Computed values

- AlB2P2As (space group I-4m2): SevenNet-l3i5 (machine-learned potential) formation energy -0.28 eV/atom
- In2SnPb (space group I-4m2): DFT-PBEsol theoretical band gap 0.00 eV
- Ga2BP3 (space group Cmc21), uniaxial strain ∥ [010]: +1.5%, transverse dimensions constant: DFT-HSE06 theoretical band gap 1.73 eV
- Hg6S2Te3Se (space group P1): DFT-r2SCAN highest zone-centre vibration of the computed cell 250.8 cm⁻¹, energy of mixing from Hg3SSe2 and Hg3STe2 in the Cmc21 structure 3.147 meV/atom